{"formula": "Y2ScZrP4", "sg": "P2/m", "xc": "PET-OMAD-S (machine-learned potential)", "Hill shear modulus [GPa]": 66.31, "isotropic Young's modulus in the Voigt–Reuss–Hill (VRH) scheme [GPa]": 164.1, "Voigt-Reuss-Hill Poisson ratio ν_VRH": 0.237, "polycrystalline longitudinal elastic wave velocity vl [km s⁻¹]": 6.475, "transverse elastic wave velocity in the polycrystal [km s⁻¹]": 3.801, "Debye temperature (elastic) [K]": 463.7}
{"formula": "LaTi2Si2C", "sg": "P4/mmm, tetragonal", "xc": "PET-OMAD-S (machine-learned potential)", "Hill shear modulus [GPa]": 80.71, "isotropic Young's modulus in the Voigt–Reuss–Hill (VRH) scheme [GPa]": 198.3, "c11 [GPa]": 253.8, "c12 [GPa]": 80.66, "c13 [GPa]": 56.25, "c33 [GPa]": 209.4}
{"formula": "Zr4PdPt", "sg": "P4/mmm, tetragonal", "xc": "PET-OMat-S (machine-learned potential)", "Hill shear modulus [GPa]": 44.78, "isotropic Young's modulus in the Voigt–Reuss–Hill (VRH) scheme [GPa]": 120.1, "c11 [GPa]": 194.6, "c12 [GPa]": 108.3, "c13 [GPa]": 100.7, "c33 [GPa]": 141.4}
{"formula": "Cd6SSe2Te3", "sg": "Pm, monoclinic", "xc": "MACE-MPA-0 (machine-learned potential)", "Hill shear modulus [GPa]": 13.33, "isotropic Young's modulus in the Voigt–Reuss–Hill (VRH) scheme [GPa]": 35.76, "Voigt-Reuss-Hill Poisson ratio ν_VRH": 0.342, "polycrystalline longitudinal elastic wave velocity vl [km s⁻¹]": 3.230, "transverse elastic wave velocity in the polycrystal [km s⁻¹]": 1.585, "Debye temperature (elastic) [K]": 166.0}
{"formula": "Ca2MoCuN2", "sg": "Pmmm", "xc": "PET-OMat-S (machine-learned potential)", "Hill shear modulus [GPa]": 45.37, "isotropic Young's modulus in the Voigt–Reuss–Hill (VRH) scheme [GPa]": 115.0, "Voigt-Reuss-Hill Poisson ratio ν_VRH": 0.267, "polycrystalline longitudinal elastic wave velocity vl [km s⁻¹]": 5.654, "transverse elastic wave velocity in the polycrystal [km s⁻¹]": 3.186, "Debye temperature (elastic) [K]": 413.9}
{"formula": "Ti2VC", "sg": "P63/mmc", "xc": "PET-OMat-S (machine-learned potential)", "Hill shear modulus [GPa]": 60.75, "isotropic Young's modulus in the Voigt–Reuss–Hill (VRH) scheme [GPa]": 159.3, "c11 [GPa]": 276.1, "c12 [GPa]": 107.4, "c13 [GPa]": 64.55, "c33 [GPa]": 248.1}
{"formula": "NbIrCoAl", "sg": "F-43m, cubic", "xc": "PET-OMat-S (machine-learned potential)", "Hill shear modulus [GPa]": 73.44, "isotropic Young's modulus in the Voigt–Reuss–Hill (VRH) scheme [GPa]": 197.0, "c11 [GPa]": 268.3, "c12 [GPa]": 176.6, "c44 [GPa]": 100.7, "Voigt-Reuss-Hill Poisson ratio ν_VRH": 0.342}
{"formula": "KLi2As", "sg": "R-3m, rhombohedral", "xc": "PET-OMAD-S+D3(BJ) (machine-learned potential)", "Hill shear modulus [GPa]": 20.95, "isotropic Young's modulus in the Voigt–Reuss–Hill (VRH) scheme [GPa]": 48.28, "c11 [GPa]": 83.19, "c12 [GPa]": 12.09, "c13 [GPa]": 2.11, "c33 [GPa]": 32.95}
{"formula": "NbRu5Si4", "sg": "P4/mmm, tetragonal", "xc": "PET-OMat-S (machine-learned potential)", "Hill shear modulus [GPa]": 87.38, "isotropic Young's modulus in the Voigt–Reuss–Hill (VRH) scheme [GPa]": 233.4, "c11 [GPa]": 434.1, "c12 [GPa]": 120.0, "c13 [GPa]": 166.7, "c33 [GPa]": 353.3}
{"formula": "YHfCu4Al2", "sg": "P-6m2, hexagonal", "xc": "MACE-MPA-0 (machine-learned potential)", "Hill shear modulus [GPa]": 48.80, "isotropic Young's modulus in the Voigt–Reuss–Hill (VRH) scheme [GPa]": 125.8, "c11 [GPa]": 176.1, "c12 [GPa]": 76.21, "c13 [GPa]": 65.32, "c33 [GPa]": 138.0}
{"formula": "Mg3Zn3S2Te4", "sg": "P3m1, trigonal", "xc": "MACE-MPA-0 (machine-learned potential)", "Hill shear modulus [GPa]": 16.11, "isotropic Young's modulus in the Voigt–Reuss–Hill (VRH) scheme [GPa]": 42.89, "c11 [GPa]": 64.63, "c12 [GPa]": 34.64, "c13 [GPa]": 25.95, "c33 [GPa]": 78.20}
{"formula": "Sr2Rh3Sn", "sg": "R-3m", "xc": "PET-OMat-S (machine-learned potential)", "Hill shear modulus [GPa]": 34.49, "isotropic Young's modulus in the Voigt–Reuss–Hill (VRH) scheme [GPa]": 91.53, "c11 [GPa]": 137.2, "c12 [GPa]": 56.20, "c13 [GPa]": 61.60, "c33 [GPa]": 164.4}
{"formula": "MgNbAl4", "sg": "F-43m, cubic", "xc": "MACE-MPA-0 (machine-learned potential)", "Hill shear modulus [GPa]": 70.98, "isotropic Young's modulus in the Voigt–Reuss–Hill (VRH) scheme [GPa]": 174.7, "c11 [GPa]": 198.7, "c12 [GPa]": 62.64, "c44 [GPa]": 73.01, "Voigt-Reuss-Hill Poisson ratio ν_VRH": 0.230}
{"formula": "In2Ga5Sb7", "sg": "R3m, rhombohedral", "xc": "r2SCAN meta-GGA", "Hill shear modulus [GPa]": 28.93, "isotropic Young's modulus in the Voigt–Reuss–Hill (VRH) scheme [GPa]": 72.53, "c11 [GPa]": 90.87, "c12 [GPa]": 29.66, "c13 [GPa]": 25.06, "c33 [GPa]": 100.5}
{"formula": "CsRb2TlCl4", "sg": "P2/m", "xc": "GGA-PBEsol", "Hill shear modulus [GPa]": 7.80, "isotropic Young's modulus in the Voigt–Reuss–Hill (VRH) scheme [GPa]": 20.38, "Voigt-Reuss-Hill Poisson ratio ν_VRH": 0.306, "polycrystalline longitudinal elastic wave velocity vl [km s⁻¹]": 2.712, "transverse elastic wave velocity in the polycrystal [km s⁻¹]": 1.435}
{"formula": "Ti4CuGa", "sg": "I422, tetragonal", "xc": "PET-OMat-S (machine-learned potential)", "Hill shear modulus [GPa]": 27.63, "isotropic Young's modulus in the Voigt–Reuss–Hill (VRH) scheme [GPa]": 76.32, "c11 [GPa]": 141.7, "c12 [GPa]": 72.31, "c13 [GPa]": 100.2, "c33 [GPa]": 143.0}
{"formula": "TaWMoP3", "sg": "R3", "xc": "PET-OMat-S (machine-learned potential)", "Hill shear modulus [GPa]": 129.9, "isotropic Young's modulus in the Voigt–Reuss–Hill (VRH) scheme [GPa]": 322.4, "c11 [GPa]": 311.0, "c12 [GPa]": 111.2, "c13 [GPa]": 153.8, "c33 [GPa]": 449.2}
{"formula": "Y2VPO8", "sg": "I-4m2, tetragonal", "xc": "GGA-PBEsol", "Hill shear modulus [GPa]": 56.17, "isotropic Young's modulus in the Voigt–Reuss–Hill (VRH) scheme [GPa]": 148.7, "maximum phonon frequency at Γ (simulation cell) [cm^-1]": 1005, "enthalpy of mixing ΔH_mix from the I41/amd end members YPO4 and YVO4 [meV atom⁻¹]": 5.851, "Voigt-Reuss-Hill Poisson ratio ν_VRH": 0.324, "polycrystalline longitudinal elastic wave velocity vl [km s⁻¹]": 7.101}
{"formula": "La4Se5S", "sg": "Pm, monoclinic", "xc": "PET-MAD-S 1.6 (machine-learned potential)", "Hill shear modulus [GPa]": 20.99, "isotropic Young's modulus in the Voigt–Reuss–Hill (VRH) scheme [GPa]": 55.56, "Voigt-Reuss-Hill Poisson ratio ν_VRH": 0.324, "polycrystalline longitudinal elastic wave velocity vl [km s⁻¹]": 3.850, "transverse elastic wave velocity in the polycrystal [km s⁻¹]": 1.965, "Debye temperature (elastic) [K]": 210.9}
{"formula": "ZnAl2Se3S", "sg": "Cm", "xc": "PET-OMat-S (machine-learned potential)", "Hill shear modulus [GPa]": 28.12, "isotropic Young's modulus in the Voigt–Reuss–Hill (VRH) scheme [GPa]": 70.14, "maximum phonon frequency at Γ (simulation cell) [cm^-1]": 417.9, "enthalpy of mixing ΔH_mix from the P-42m end members ZnAl2Se4 and ZnAl2S4 [meV atom⁻¹]": 4.790, "Voigt-Reuss-Hill Poisson ratio ν_VRH": 0.247, "polycrystalline longitudinal elastic wave velocity vl [km s⁻¹]": 4.640}
{"formula": "Zr2AuGa", "sg": "Cmmm", "xc": "PET-OMat-S (machine-learned potential)", "Hill shear modulus [GPa]": 41.18, "isotropic Young's modulus in the Voigt–Reuss–Hill (VRH) scheme [GPa]": 110.3, "Voigt-Reuss-Hill Poisson ratio ν_VRH": 0.339, "polycrystalline longitudinal elastic wave velocity vl [km s⁻¹]": 4.188, "transverse elastic wave velocity in the polycrystal [km s⁻¹]": 2.068, "Debye temperature (elastic) [K]": 257.4}
{"formula": "MnCoF6", "sg": "R-3, rhombohedral", "xc": "GGA-PBEsol", "remark": "not the ground state", "Hill shear modulus [GPa]": 34.82, "isotropic Young's modulus in the Voigt–Reuss–Hill (VRH) scheme [GPa]": 75.04, "c11 [GPa]": 66.46, "c12 [GPa]": -15.97, "c13 [GPa]": 26.68, "c33 [GPa]": 98.44}
{"formula": "CdMg3O4", "sg": "R3m", "xc": "PET-OMat-S (machine-learned potential)", "Hill shear modulus [GPa]": 41.18, "isotropic Young's modulus in the Voigt–Reuss–Hill (VRH) scheme [GPa]": 109.3, "c11 [GPa]": 165.6, "c12 [GPa]": 72.53, "c13 [GPa]": 65.05, "c33 [GPa]": 216.3}
{"formula": "Mg2SnGeN4", "sg": "I-4, tetragonal", "xc": "PET-MAD-S 1.6 (machine-learned potential)", "Hill shear modulus [GPa]": 78.46, "isotropic Young's modulus in the Voigt–Reuss–Hill (VRH) scheme [GPa]": 198.2, "c11 [GPa]": 202.3, "c12 [GPa]": 98.31, "c13 [GPa]": 115.9, "c33 [GPa]": 190.6}
{"formula": "Ca3InO", "sg": "Pm-3m", "xc": "SevenNet-0 (machine-learned potential)", "Hill shear modulus [GPa]": 30.19, "isotropic Young's modulus in the Voigt–Reuss–Hill (VRH) scheme [GPa]": 75.78, "c11 [GPa]": 82.48, "c12 [GPa]": 36.06, "c44 [GPa]": 36.00, "Voigt-Reuss-Hill Poisson ratio ν_VRH": 0.255}
{"formula": "SrP2O6", "sg": "P-31m, trigonal", "xc": "GGA-PBEsol", "Hill shear modulus [GPa]": 86.50, "isotropic Young's modulus in the Voigt–Reuss–Hill (VRH) scheme [GPa]": 218.2, "c11 [GPa]": 378.3, "c12 [GPa]": 114.0, "c13 [GPa]": 61.44}
{"formula": "NiAs-type RhBi", "sg": "P6_3/mmc, hexagonal", "xc": "PET-OMAD-S (machine-learned potential)", "Hill shear modulus [GPa]": 43.03, "isotropic Young's modulus in the Voigt–Reuss–Hill (VRH) scheme [GPa]": 115.9, "c11 [GPa]": 164.1, "c12 [GPa]": 114.9, "c13 [GPa]": 92.47, "c33 [GPa]": 209.1}
{"formula": "BaMg2Sb2", "sg": "Fddd, orthorhombic", "xc": "GGA-PBEsol", "Hill shear modulus [GPa]": 17.07, "isotropic Young's modulus in the Voigt–Reuss–Hill (VRH) scheme [GPa]": 44.48, "Voigt-Reuss-Hill Poisson ratio ν_VRH": 0.303, "polycrystalline longitudinal elastic wave velocity vl [km s⁻¹]": 3.707, "transverse elastic wave velocity in the polycrystal [km s⁻¹]": 1.972}
{"formula": "Cu2ZnGeSe2Te2", "sg": "Fmm2, orthorhombic", "xc": "PET-MAD-S 1.6 (machine-learned potential)", "Hill shear modulus [GPa]": 25.63, "isotropic Young's modulus in the Voigt–Reuss–Hill (VRH) scheme [GPa]": 66.86, "Voigt-Reuss-Hill Poisson ratio ν_VRH": 0.304, "polycrystalline longitudinal elastic wave velocity vl [km s⁻¹]": 3.982, "transverse elastic wave velocity in the polycrystal [km s⁻¹]": 2.111, "Debye temperature (elastic) [K]": 241.9}
{"formula": "Pb4GeTe5", "sg": "Immm", "xc": "PET-OMat-S (machine-learned potential)", "Hill shear modulus [GPa]": 19.45, "isotropic Young's modulus in the Voigt–Reuss–Hill (VRH) scheme [GPa]": 50.05, "Voigt-Reuss-Hill Poisson ratio ν_VRH": 0.287, "polycrystalline longitudinal elastic wave velocity vl [km s⁻¹]": 2.934, "transverse elastic wave velocity in the polycrystal [km s⁻¹]": 1.605, "Debye temperature (elastic) [K]": 164.7}
{"formula": "Mg3Cd2HgS6", "sg": "P3m1", "xc": "PET-OMat-S (machine-learned potential)", "Hill shear modulus [GPa]": 17.78, "isotropic Young's modulus in the Voigt–Reuss–Hill (VRH) scheme [GPa]": 48.02, "c11 [GPa]": 78.04, "c12 [GPa]": 44.57, "c13 [GPa]": 38.14, "c33 [GPa]": 82.21}
{"formula": "RbInSnBr6", "sg": "P312, trigonal", "xc": "MACE-MPA-0 (machine-learned potential)", "Hill shear modulus [GPa]": 3.88, "isotropic Young's modulus in the Voigt–Reuss–Hill (VRH) scheme [GPa]": 10.35, "c11 [GPa]": 22.06, "c12 [GPa]": 14.34, "c13 [GPa]": 7.16, "c33 [GPa]": 8.77}